Simulation summary

Calculations on Cs2NaGdHF5 [I4mm, #107] with an estimate of Ce³⁺'s light (r2SCAN+U ΔSCF and a learned potential's force constants) yield an estimated Stokes shift of Ce³⁺ of 0.31 eV and an estimated width of each of Ce³⁺'s two emission bands at 300 K of 259 meV.